Calculations on Na4CdAs2 in R-3m (+1.2% biaxial strain in the (0001) plane) with evGW0@r2SCAN yield a calculated minimum direct band gap of 1.569 eV.
Calculations on PbZn$_7$O$_8$ in P3m1, trigonal with DFT-HSE06 yield a calculated band-gap energy of 2.41 eV.
Calculations on Sr$_2$CuPd$_3$P$_4$ in P$\bar{4}$m2, tetragonal (-3% (001) biaxial strain) with DFT-r2SCAN yield a volume of 17.5 Å³ per atom.
With SevenNet-0 (machine-learned potential), we obtain for MgPb$_2$SeTe$_2$ in Immm, orthorhombic (remark: without LO-TO splitting) an ω$_{max}$(Γ) of 217 cm⁻¹.